Relaxed structures from a DFT study of these cases:
- the reaction HfH2* + F* + H2(g) → HfH3* + HF(g) at a top Hf atom (originally bonded to 6 F; already out on the surface, 6.3 Å from its lattice site) on fluorinated monoclinic HfO2(-111), with 18.3 F per nm²
- the reaction HfH3* + F* → Hf vacancy + HfH3F(g) at a top Hf atom (originally bonded to 6 F; already out on the surface, 6.3 Å from its lattice site) on fluorinated monoclinic HfO2(-111), with 18.3 F per nm²
- the reaction Hf* + 4 F* → Hf vacancy + HfF4(g) at a top Hf atom (originally bonded to 6 F; already out on the surface, 6.3 Å from its lattice site) on fluorinated monoclinic HfO2(-111), with 18.3 F per nm²
- the reaction Hf* + 4 F* + 3 H2(g) → Hf vacancy + HfH3F(g) + 3 HF(g) at a top Hf atom (originally bonded to 6 F; already out on the surface, 6.3 Å from its lattice site) on fluorinated monoclinic HfO2(-111), with 18.3 F per nm²
- the reaction HfH2* + F* + SiH4(g) → HfH3* + SiH3F(g) at a top Hf atom (originally bonded to 6 F; already out on the surface, 6.3 Å from its lattice site) on fluorinated monoclinic HfO2(-111), with 18.3 F per nm²
- the reaction Hf* + 4 F* + 3 SiH4(g) → Hf vacancy + HfH3F(g) + 3 SiH3F(g) at a top Hf atom (originally bonded to 6 F; already out on the surface, 6.3 Å from its lattice site) on fluorinated monoclinic HfO2(-111), with 18.3 F per nm²
- a top Hf atom (originally bonded to 6 F; already out on the surface, 6.3 Å from its lattice site) carrying 2 H (the surface has 2 F fewer) on fluorinated monoclinic HfO2(-111), with 18.3 F per nm²
- a top Hf atom (originally bonded to 6 F; already out on the surface, 6.3 Å from its lattice site) carrying 3 H (the surface has 3 F fewer) on fluorinated monoclinic HfO2(-111), with 18.3 F per nm²

They can include metastable forms and reference structures, such as a clean host or a free molecule. Learned potentials proposed many of the starting structures, and made any amorphous part.

A slab (F45H3Hf36O48), relaxed in r2SCAN+rVV10 with the first 48 atoms held:
132
Lattice="11.8704 0 0 -4.9449 11.0328 0 0 0 30" pbc="T T F"
F 9.338 1.95 6.002
F 3.736 5.632 6
F -1.868 9.308 6
F 6.496 1.331 6.55
F 0.893 5.012 6.549
F 7.156 8.689 6.55
F 2.478 2.904 6.79
F 8.741 6.584 6.793
F 3.136 10.257 6.793
F -0.059 2.375 6.91
F 6.208 6.051 6.912
F 0.603 9.726 6.913
F 7.902 3.656 7.112
F 2.297 7.333 7.113
F -3.308 11.009 7.113
F 10.588 0.273 7.436
F 4.982 3.952 7.436
F -0.624 7.63 7.437
O 4.238 0.622 7.831
Hf 9.644 2.478 7.787
O -1.368 4.301 7.831
Hf 4.039 6.155 7.787
O 4.898 7.978 7.832
Hf -1.566 9.832 7.787
Hf 6.326 0.195 8.047
Hf 0.721 3.875 8.045
Hf 6.986 7.552 8.046
Hf 3.796 2.488 8.232
Hf -1.809 6.166 8.234
Hf 4.457 9.844 8.233
F 8.348 0.873 8.5
F 2.743 4.551 8.499
F -2.862 8.229 8.502
Hf 0.484 0.349 8.714
Hf 6.749 4.027 8.713
Hf 1.143 7.705 8.713
F 1.806 2.053 8.871
O 5.873 2.157 8.941
F 8.072 5.729 8.873
O 0.267 5.835 8.941
F 2.467 9.407 8.875
O 6.533 9.512 8.942
O -0.677 2.062 9.205
O 5.588 5.74 9.205
O -0.017 9.419 9.206
O 8.494 3.226 9.455
O 2.889 6.904 9.455
O -2.716 10.583 9.456
O 3.783 2.901 10.208
O -1.78 6.593 10.165
O 4.481 10.301 10.155
O 6.579 0.214 10.482
O 1.018 3.842 10.531
O 7.275 7.55 10.459
O 0.224 0.273 10.792
O 6.476 3.935 10.82
O 0.872 7.62 10.817
Hf 5.463 2.005 11.137
Hf -0.065 5.647 11.11
Hf 6.145 9.313 11.061
Hf -0.285 2.307 11.24
O 4.878 7.763 11.178
O 4.191 0.42 11.31
O -1.378 4.09 11.273
Hf 5.976 5.988 11.297
Hf 0.384 9.671 11.303
Hf 8.539 3.502 11.509
Hf 2.933 7.144 11.523
Hf -2.676 10.838 11.484
O 9.652 1.691 11.578
O 4.045 5.347 11.559
O -1.574 9.056 11.593
Hf 8.345 0.123 11.695
Hf -2.857 7.455 11.693
Hf 2.774 3.802 11.852
O 8.028 5.547 11.993
O 2.425 9.234 11.972
O 1.738 1.808 12.116
O 7.228 1.907 12.316
O 1.673 5.598 12.292
O -3.977 9.277 12.259
O -1.181 6.531 12.616
O 5.107 10.164 12.612
O 4.455 2.825 12.758
F -0.266 2.593 13.317
O 5.981 6.267 13.35
O 0.511 10.035 13.355
O 3.477 7.578 13.517
O 8.716 3.66 13.563
O 8.087 0.032 13.845
O -3.248 7.339 13.843
O -2.332 10.939 13.762
F 0.83 7.492 13.949
O 2.295 3.625 14
Hf 7.663 5.369 14.117
Hf 2.227 9.103 14.102
O 0.174 0.077 14.176
Hf 1.409 1.69 14.19
F -0.06 4.999 14.293
Hf -3.536 9.327 14.421
Hf 7.745 2.116 14.489
Hf 5.152 10.716 14.54
H 9.818 1.66 14.623
O 6.445 3.74 14.609
Hf -1.193 6.855 14.574
F 6.227 8.739 14.632
F 5.721 1.303 14.837
Hf 4.465 3.363 14.83
O -1.506 8.818 14.933
O 3.916 5.268 15.001
Hf 1.783 5.486 15.029
Hf 4.833 7.047 15.038
Hf -0.606 10.65 15.015
F 3.229 1.629 15.293
F 9.348 5.574 15.411
F 3.959 9.259 15.397
F 6.719 6.238 15.712
F 2.554 7.276 15.731
F 1.178 9.728 15.741
F 0.276 2.175 15.836
H 8.636 3.145 15.907
H 8.361 1.102 16.067
F 0.14 6.548 16.084
F -3.749 9.629 16.282
F 10.649 0.163 16.468
F 1.79 4.439 16.572
Hf 10.112 2.198 16.701
F 4.756 3.095 16.688
F 4.885 7.409 16.898
F -0.924 10.766 16.871
F -1.165 3.95 17.096
F 9.531 1.782 18.425

A slab (F45H3Hf36O48), relaxed in r2SCAN+rVV10 with the first 48 atoms held:
132
Lattice="11.8704 0 0 -4.9449 11.0328 0 0 0 30" pbc="T T F"
F 9.338 1.95 6.002
F 3.736 5.632 6
F -1.868 9.308 6
F 6.496 1.331 6.55
F 0.893 5.012 6.549
F 7.156 8.689 6.55
F 2.478 2.904 6.79
F 8.741 6.584 6.793
F 3.136 10.257 6.793
F -0.059 2.375 6.91
F 6.208 6.051 6.912
F 0.603 9.726 6.913
F 7.902 3.656 7.112
F 2.297 7.333 7.113
F -3.308 11.009 7.113
F 10.588 0.273 7.436
F 4.982 3.952 7.436
F -0.624 7.63 7.437
O 4.238 0.622 7.831
Hf 9.644 2.478 7.787
O -1.368 4.301 7.831
Hf 4.039 6.155 7.787
O 4.898 7.978 7.832
Hf -1.566 9.832 7.787
Hf 6.326 0.195 8.047
Hf 0.721 3.875 8.045
Hf 6.986 7.552 8.046
Hf 3.796 2.488 8.232
Hf -1.809 6.166 8.234
Hf 4.457 9.844 8.233
F 8.348 0.873 8.5
F 2.743 4.551 8.499
F -2.862 8.229 8.502
Hf 0.484 0.349 8.714
Hf 6.749 4.027 8.713
Hf 1.143 7.705 8.713
F 1.806 2.053 8.871
O 5.873 2.157 8.941
F 8.072 5.729 8.873
O 0.267 5.835 8.941
F 2.467 9.407 8.875
O 6.533 9.512 8.942
O -0.677 2.062 9.205
O 5.588 5.74 9.205
O -0.017 9.419 9.206
O 8.494 3.226 9.455
O 2.889 6.904 9.455
O -2.716 10.583 9.456
O 3.794 2.895 10.175
O -1.806 6.576 10.18
O 4.489 10.306 10.16
O 6.605 0.198 10.494
O 0.997 3.868 10.493
O 7.268 7.541 10.528
O 0.221 0.268 10.8
O 6.479 3.941 10.795
O 0.877 7.611 10.816
Hf 5.51 1.971 11.084
Hf -0.116 5.674 11.12
Hf 6.144 9.333 11.121
Hf -0.277 2.302 11.239
O 4.854 7.768 11.221
O 4.215 0.416 11.267
O -1.388 4.092 11.303
Hf 5.975 5.995 11.339
Hf 0.369 9.665 11.304
Hf 8.523 3.486 11.46
Hf 2.929 7.152 11.502
O -1.591 9.045 11.518
Hf -2.678 10.839 11.514
O 9.687 1.716 11.607
O 4.022 5.352 11.582
Hf 8.379 0.124 11.732
Hf 2.738 3.779 11.755
Hf -2.849 7.476 11.758
O 8.057 5.489 12.03
O 2.446 9.213 11.983
O 1.691 1.851 12.108
O 7.311 1.934 12.277
O -3.958 9.286 12.328
O 1.617 5.588 12.358
O 4.424 2.82 12.607
O 5.071 10.178 12.629
O -1.127 6.576 12.659
F -0.23 2.781 13.351
O 6.035 6.402 13.354
O 0.402 9.817 13.355
H 9.075 3.882 13.509
O 2.721 0.007 13.591
O 3.229 7.353 13.599
O 7.975 0.002 13.859
O 2.42 3.642 13.894
O 6.529 3.755 13.896
O -3.234 7.347 13.908
O 0.146 0.188 14.085
Hf 7.68 5.381 14.117
Hf 2.181 9.133 14.076
Hf 1.539 1.641 14.245
F 5.572 1.181 14.272
F 0.798 7.381 14.431
Hf 4.617 3.369 14.519
F -0.104 5.033 14.486
F 6.191 8.76 14.48
Hf 2.103 5.609 14.616
Hf -3.628 9.435 14.591
Hf 5.147 10.854 14.622
O 9.599 1.785 14.724
Hf 7.514 1.998 14.686
Hf -1.294 7.001 14.672
O 4.136 5.222 14.953
H -2.396 5.363 15.049
O -1.597 8.935 15.017
Hf 4.899 7.129 15.127
Hf -0.675 10.698 15.075
Hf -1.464 3.553 15.2
F 3.416 1.84 15.305
F 3.955 9.185 15.259
H 8.367 3.728 15.461
F 0.323 2.493 15.677
F 6.683 6.017 15.74
F 1.138 9.721 15.706
F 1.949 0.036 15.819
F 2.834 7.091 15.923
F 5.855 2.83 16.025
F 7.592 0.991 16.293
F 1.654 4.801 16.27
F 7.929 8.603 16.262
F 5.779 10.69 16.403
F -0.891 6.523 16.472
F 4.399 0.073 16.907
F 5.179 7.573 16.925
F -1.612 3.704 17.045

A slab (F45H3Hf36O48), relaxed in r2SCAN+rVV10 with the first 48 atoms held:
132
Lattice="11.8704 0 0 -4.9449 11.0328 0 0 0 30" pbc="T T F"
F 9.338 1.95 6.002
F 3.736 5.632 6
F -1.868 9.308 6
F 6.496 1.331 6.55
F 0.893 5.012 6.549
F 7.156 8.689 6.55
F 2.478 2.904 6.79
F 8.741 6.584 6.793
F 3.136 10.257 6.793
F -0.059 2.375 6.91
F 6.208 6.051 6.912
F 0.603 9.726 6.913
F 7.902 3.656 7.112
F 2.297 7.333 7.113
F -3.308 11.009 7.113
F 10.588 0.273 7.436
F 4.982 3.952 7.436
F -0.624 7.63 7.437
O 4.238 0.622 7.831
Hf 9.644 2.478 7.787
O -1.368 4.301 7.831
Hf 4.039 6.155 7.787
O 4.898 7.978 7.832
Hf -1.566 9.832 7.787
Hf 6.326 0.195 8.047
Hf 0.721 3.875 8.045
Hf 6.986 7.552 8.046
Hf 3.796 2.488 8.232
Hf -1.809 6.166 8.234
Hf 4.457 9.844 8.233
F 8.348 0.873 8.5
F 2.743 4.551 8.499
F -2.862 8.229 8.502
Hf 0.484 0.349 8.714
Hf 6.749 4.027 8.713
Hf 1.143 7.705 8.713
F 1.806 2.053 8.871
O 5.873 2.157 8.941
F 8.072 5.729 8.873
O 0.267 5.835 8.941
F 2.467 9.407 8.875
O 6.533 9.512 8.942
O -0.677 2.062 9.205
O 5.588 5.74 9.205
O -0.017 9.419 9.206
O 8.494 3.226 9.455
O 2.889 6.904 9.455
O -2.716 10.583 9.456
O 3.797 2.894 10.177
O -1.805 6.583 10.18
O 4.485 10.309 10.164
O 6.603 0.19 10.492
O 1.015 3.869 10.499
O 7.263 7.549 10.52
O 0.222 0.268 10.801
O 6.476 3.944 10.79
O 0.879 7.61 10.82
Hf 5.517 1.968 11.086
Hf -0.118 5.669 11.122
Hf 6.141 9.339 11.121
Hf -0.271 2.303 11.236
O -1.381 4.086 11.235
O 4.852 7.773 11.233
O 4.216 0.416 11.274
Hf 5.972 5.999 11.325
Hf 0.37 9.665 11.306
Hf 8.52 3.482 11.445
Hf 2.927 7.152 11.506
O -1.589 9.041 11.524
Hf -2.676 10.836 11.512
O 9.691 1.717 11.607
O 4.019 5.356 11.577
Hf 8.375 0.135 11.744
Hf 2.747 3.774 11.76
Hf -2.851 7.473 11.756
O 8.018 5.505 12.026
O 2.444 9.217 11.995
O 1.715 1.841 12.101
O 7.31 1.94 12.249
O -3.962 9.283 12.332
O 1.614 5.583 12.368
O 4.456 2.839 12.62
O 5.068 10.184 12.637
O -1.148 6.551 12.669
F -0.193 2.737 13.343
O 6.009 6.383 13.37
O 0.4 9.83 13.359
F 9.18 3.911 13.498
O 2.716 0.006 13.594
O 3.227 7.35 13.607
O 7.973 0.008 13.892
O 2.42 3.632 13.895
O -3.244 7.343 13.907
O 6.58 3.728 13.991
O 0.149 0.174 14.105
Hf 7.639 5.429 14.132
Hf 2.169 9.13 14.081
Hf 1.537 1.635 14.24
F 5.583 1.18 14.308
F 0.789 7.365 14.387
Hf 4.634 3.36 14.539
F -0.148 5.007 14.507
F 6.178 8.739 14.486
Hf 2.089 5.594 14.613
Hf -3.631 9.425 14.594
Hf 5.149 10.832 14.632
Hf -1.301 6.98 14.693
O 9.606 1.757 14.793
Hf 7.518 1.96 14.835
O 4.125 5.212 14.968
O -1.603 8.923 15.009
Hf 4.864 7.128 15.149
Hf -0.686 10.688 15.079
H 9.429 5.409 15.234
F 3.411 1.838 15.305
Hf -1.457 3.519 15.285
F 3.938 9.175 15.275
F 0.307 2.477 15.717
H 8.414 3.605 15.672
F 1.118 9.691 15.713
F 1.966 0.017 15.826
F 6.661 6.041 15.763
F 2.8 7.078 15.926
F 5.824 2.799 16.09
F 1.638 4.77 16.26
F 7.928 8.582 16.261
F 7.562 0.925 16.41
F 5.787 10.643 16.412
F -0.755 6.601 16.481
F 4.411 0.081 16.906
F 5.13 7.559 16.952
H 10.174 3.704 17.056

A slab (F45H3Hf36O48), relaxed in r2SCAN+rVV10 with the first 48 atoms held:
132
Lattice="11.8704 0 0 -4.9449 11.0328 0 0 0 30" pbc="T T F"
F 9.338 1.95 6.002
F 3.736 5.632 6
F -1.868 9.308 6
F 6.496 1.331 6.55
F 0.893 5.012 6.549
F 7.156 8.689 6.55
F 2.478 2.904 6.79
F 8.741 6.584 6.793
F 3.136 10.257 6.793
F -0.059 2.375 6.91
F 6.208 6.051 6.912
F 0.603 9.726 6.913
F 7.902 3.656 7.112
F 2.297 7.333 7.113
F -3.308 11.009 7.113
F 10.588 0.273 7.436
F 4.982 3.952 7.436
F -0.624 7.63 7.437
O 4.238 0.622 7.831
Hf 9.644 2.478 7.787
O -1.368 4.301 7.831
Hf 4.039 6.155 7.787
O 4.898 7.978 7.832
Hf -1.566 9.832 7.787
Hf 6.326 0.195 8.047
Hf 0.721 3.875 8.045
Hf 6.986 7.552 8.046
Hf 3.796 2.488 8.232
Hf -1.809 6.166 8.234
Hf 4.457 9.844 8.233
F 8.348 0.873 8.5
F 2.743 4.551 8.499
F -2.862 8.229 8.502
Hf 0.484 0.349 8.714
Hf 6.749 4.027 8.713
Hf 1.143 7.705 8.713
F 1.806 2.053 8.871
O 5.873 2.157 8.941
F 8.072 5.729 8.873
O 0.267 5.835 8.941
F 2.467 9.407 8.875
O 6.533 9.512 8.942
O -0.677 2.062 9.205
O 5.588 5.74 9.205
O -0.017 9.419 9.206
O 8.494 3.226 9.455
O 2.889 6.904 9.455
O -2.716 10.583 9.456
O 3.796 2.894 10.177
O -1.804 6.586 10.179
O 4.486 10.31 10.162
O 6.603 0.189 10.489
O 1.017 3.873 10.503
O 7.262 7.549 10.524
O 0.222 0.269 10.802
O 6.474 3.943 10.791
O 0.881 7.609 10.82
Hf 5.519 1.966 11.085
Hf -0.122 5.668 11.119
Hf 6.143 9.341 11.123
Hf -0.276 2.307 11.243
O -1.386 4.086 11.218
O 4.852 7.774 11.228
O 4.216 0.415 11.271
Hf 5.972 6 11.326
Hf 0.37 9.665 11.305
Hf 8.518 3.483 11.447
Hf 2.929 7.158 11.501
O -1.587 9.041 11.524
Hf -2.676 10.836 11.515
O 9.693 1.716 11.612
O 4.012 5.358 11.582
Hf 8.378 0.134 11.741
Hf 2.747 3.77 11.757
Hf -2.849 7.472 11.759
O 8.017 5.505 12.022
O 2.447 9.219 11.992
O 1.702 1.847 12.105
O 7.309 1.935 12.248
O -3.958 9.28 12.332
O 1.607 5.584 12.383
O 4.451 2.832 12.619
O 5.07 10.185 12.636
O -1.142 6.542 12.663
F -0.202 2.8 13.361
O 6.003 6.378 13.37
O 0.408 9.828 13.358
F 9.172 3.888 13.488
O 2.724 0.009 13.59
O 3.228 7.355 13.603
O 7.981 0.012 13.889
O 2.424 3.638 13.898
O -3.242 7.334 13.905
O 6.575 3.727 13.976
O 0.154 0.179 14.088
Hf 7.64 5.424 14.126
Hf 2.177 9.139 14.082
Hf 1.539 1.638 14.238
F 5.589 1.181 14.313
F 0.783 7.342 14.404
Hf 4.638 3.355 14.538
H -0.348 5.042 14.51
F 6.186 8.737 14.482
Hf 2.113 5.611 14.567
Hf -3.623 9.42 14.595
Hf 5.16 10.851 14.631
Hf -1.3 6.947 14.696
O 9.62 1.77 14.803
Hf 7.535 1.971 14.815
O 4.121 5.209 14.981
O -1.598 8.917 14.996
Hf -0.684 10.679 15.076
H 9.425 5.394 15.206
Hf 4.873 7.133 15.156
F 3.412 1.839 15.306
Hf -1.439 3.564 15.336
F 3.949 9.18 15.272
H 8.401 3.631 15.645
F 0.339 2.468 15.704
F 1.126 9.686 15.713
F 1.966 0.012 15.822
F 6.661 6.037 15.759
F 2.818 7.072 15.925
F 5.831 2.814 16.085
F 1.407 4.863 16.161
F 7.933 8.574 16.26
F 7.568 0.944 16.397
F 5.807 10.64 16.405
F -0.833 6.598 16.508
F 4.411 0.074 16.903
F 5.145 7.566 16.957
F -1.505 3.754 17.18
